Calculated properties

Compound, Symmetry, Case, Method, Result
(010)-oriented M-type GdTaO4 surface, -, 16.5 Å film, HSE, net spin moment 1.17 μB/atom
(001)-oriented Pd2Au5Ag2 surface, C2/m, 8.1 Å film, GGA-PBEsol, surface energy 1.35 J/m²
VW4O12, I4/mmm, "neutral B interstitial, 34-atom cell", r²SCAN, max. displacement of host atoms 0.296 Å
zinc-blende ZnS, F-43m, "Si substituting for Zn, 1 in 16", r²SCAN, lattice parameter a 5.425 Å; average bond length at the dopant site (4 nearest neighbors) 2.533 Å; atomic volume change ΔΩ/Ω0 2.020 %
Sr2Rh4Sn3Bi, P-4m2, -, r²SCAN, average DOS within approximately ±0.4 eV of the Fermi level 0.565 states/eV per atom
Zr2Sn, I4/mcm, -, v2-sregTM, calculated E_gap 0.00 eV
FrK2Ag3Bi2, R-3m, -, GGA-PBEsol, volume per atom 33.0 Å³ per atom
CoPtCu4, P-3m1, "(11-20) surface, 7.8 Å film", r²SCAN, nearest-neighbor distance averaged over all atoms 2.447 Å; separation of the film's two opposite outermost atomic planes 6.795 Å; shortest interatomic distance 2.269 Å
Ru5Rh2Al7, P2/m, "Cu dopant on a Ru site (site 2 of 3), 1 in 10", GGA-PBEsol, substitution energy E_sub 0.17 eV
Ti5Ga2N3, R-3m, "neutral Ti vacancy defect (site 2 of 3), 40-atom cell", r²SCAN, average DOS within approximately ±0.4 eV of the Fermi level 0.430 states/eV per atom
(100)-oriented Bi2O2S surface, Pnnm, 7.6 Å film, HSE, nearest-neighbor distance averaged over all atoms 2.254 Å; separation of the film's two opposite outermost atomic planes 6.138 Å; shortest interatomic distance 2.074 Å
(110)-oriented Rb3BAs2 surface, C2/c, 13.0 Å film, GGA-PBEsol, surface energy 0.21 J/m²
Ni7PdPt8, Fmmm, close pair, EAM (force field), pair interaction energy (negative = attractive) -0.100 eV
rock-salt ZrN, Fm-3m, -, LDA, average DOS within approximately ±0.2 eV of the Fermi level 0.334 states/eV per atom; mean Fermi velocity ⟨vF⟩ 10.18 10⁵ m/s
(11-20)-oriented Ca4PdAu2Ag surface, R-3m, 7.6 Å film, PET-OMat-S (machine-learned potential), surface energy 0.53 J/m²
LaTa2Ir2, I4/mmm, "Mn dopant on an Ir site, 1 in 10", GAM, average DOS within approximately ±0.4 eV of the Fermi level 0.697 states/eV per atom